Crystal	Space group	Case	Functional	Remark	Result
SrCaGa2	Amm2	-	PBEsol	-	heat of formation -0.44 eV per atom
TaRhGe	Pnma	-	HSE06	-	DOS within ~0.4 eV of EF 0.214 states/eV per atom
CuV2O6 (copper metavanadate)	P-1, #2	-	PBEsol	-	heat of formation -1.98 eV per atom
TiMoMn4	F-43m	Ag substituting for Ti, 1 in 4	HSE06	-	DOS within ~0.4 eV of EF 0.769 states/eV per atom
Al6NiRu3	Amm2, #38	neutral ruthenium vacancy defect (Vac(Ru)) (next to 9 Al, 4 Ni and 1 Ru), 30-atom supercell, elemental reference states	LDA	doubtful: it includes the strain energy of another functional's geometry	formation energy E_f 1.65 eV
Al2IrLa	R3m, #160	(11-20) surface plane, 4.4-Å-thick slab	HSE06	doubtful: it includes the strain energy of another functional's geometry	surface energy per unit area 1.35 J/m²
LiVF4	Cmmm	-	WC	-	computed band gap 0.00 eV
V2OF4	P-1	neutral O vacancy, 28-atom cell	r2SCAN0	-	computed widest gap in the density of states around EF 3.652 eV; computed energy gap between occupied and unoccupied states 3.652 eV; total spin moment ms of the cell 18 μ_B; maximum site-projected spin moment 2.401 μ_B
ZnMg5	P-6m2, #187	(11-20) surface plane, 4.7-Å-thick slab	r²SCAN	-	surface energy per unit area 0.84 J/m²
Bi2La4AsN2	C2/m, #12	(010) surface plane, 6.2-Å-thick slab	HSE06	-	WF 2.69 eV
AuLaSrGe	F-43m, #216	(110) surface plane, 7.9-Å-thick slab	HSE06	-	computed band gap 0.00 eV
TlOsOCl4	-	phosphorus substitutional on oxygen (P(O)) in a sheet, site fraction 1/4	MVS	-	DOS within ~0.4 eV of EF 0.384 states/eV per atom
Co4Nb3TiSi4	Pm, #6	-	r²SCAN	-	DOS within ~0.4 eV of EF 0.516 states/eV per atom; mixing energy relative to NbCoSi and TiCoSi in the R-3m structure -2.668 meV atom⁻¹
Hf2MnIn2S6	C2/m, #12	-	HSE06	-	magnetic moment per atom 0.45 μ_B/atom
CaTiF6 (calcium hexafluorotitanate)	C2/m, #12	(100) surface plane, 12.3-Å-thick slab	LAK	doubtful: it includes the strain energy of another functional's geometry	surface energy per unit area 0.38 J/m²
MgC2 (magnesium acetylide)	P4_2/mnm, #136	bromine substitutional on magnesium (Br(Mg)), site fraction 1/16	DD-RSH-CAM	-	computed widest gap in the density of states around EF 2.485 eV; computed energy gap between occupied and unoccupied states 2.485 eV; total spin moment ms of the cell 1 μ_B; maximum site-projected spin moment 0.344 μ_B